Q: What does ωB97M-V/SMD//B3LYP-D4 with no outer waters give for the monoanion [Cu(C₆H₅O₂)(OH)]⁻ in water solution (linear, singlet, ligand bound by 1 phenolic O, protonated at phenolic O; ligand, in any protonation state: catecholate)?
A: The Wiberg bond order from Cu to the ligand's phenolic O is 0.25 and the WBI of the Cu–O(hydroxide) bond is 0.30.